HSE06 hybrid DFT predicts that a defect pair of substitutional nitrogen on the oxygen site and substitutional yttrium on the lanthanum site in hexagonal lanthanum(III) oxide (space group P-3m1) (charge 0, spin 1/2, on the O site with 6 La at a mean 2.73 Å, about Cs symmetry, nucleus: La with 6 O at 2.35 to 2.73 Å and 1 N at 2.87 Å, 2.87 Å from the atom with the most spin) (remark: the isotropic part lacks core polarization) has an A_iso(¹³⁹La) of -13.0 MHz and a b(¹³⁹La) (A∥ = a_iso + 2b) of 2.78 MHz.